formula; space group; theory; remark; ω_max(Γ) [cm^-1]
SrCu3Ti4O12; Im-3; r²SCAN; without LO-TO splitting; 713